{"compound": "intermetallic IrIn2 (101) surface", "space_group": "I4/mcm", "system": "10.7 Å thick film", "method": "DFT-PBEsol", "E_vac − E_F [eV]": 4.37}
{"compound": "intermetallic InSn3 (0001) surface", "space_group": "P63/mmc", "system": "5.5 Å thick film", "method": "optPBE-vdW", "E_vac − E_F [eV]": 4.35}